Computed values

* pristine MgO (100) facet, surface Mg atom (bonded to 5 O, and to F of the adsorbate; 0.1 Å above the adsorbate-free surface's top heavy atom; one of 4 alike) beside intact adsorbed MoF6, surface coverage 0.71 nm⁻²: PBEsol ΔSCF on r2SCAN+rVV10 geometries (remark: its lab check passed, but had no case like this; its calibration, in a metal, may not carry over; a bond of the surface opens) Mg 2p3/2 BE (vs. E_vac of the adsorbate-free surface, one-point calibration to experiment) 53.74 eV